freestanding Hf0.5Zr0.5O2 membrane with (001) faces and 6 cation layers, derived from the polar oIII polymorph (Pca2_1), polar axis c, Hf and Zr in alternate planes, 1×2 cell, with 2 × (OH⁻ added on the positive face and H⁺ added on the negative face), doped with 2 Ga for Hf and 1 O vacancy per 53 Å² cell, dopants in the outermost cation layer at the polarization's negative face | r²SCAN on r²SCAN+rVV10 geometries (remark: the same calculation in r2SCAN+rVV10 missed its lab check; includes a lasting rearrangement of the host; the doped film is only metastable with the dopants in the middle; includes a lasting rearrangement of the host with the dopants in the middle; includes a rearrangement of a face with the dopants in the middle) | E_seg of Ga from mid-film, negative = favorable -0.774 eV per Ga